Task: estimate the r2SCAN+rVV10 result for the etch step *Mo + *Cl → MoCl(g) (the Mo is an adatom, and takes Cl from the terrace) on Mo(110) bearing 0.9 terrace Cl per nm² (cell area 1.12 nm²).
Answer: atomic charge of the reacting Cl atom at the transition state from Bader analysis -0.66 e